Simulation summary

| Crystal | Space group | Theory | Remark | D(E) averaged from about 0.4 eV below to about 0.4 eV above EF [states/eV per atom] |
|---|---|---|---|---|
| Hf2CSn MAX phase | P63/mmc | PBEsol | doubtful | 0.320 |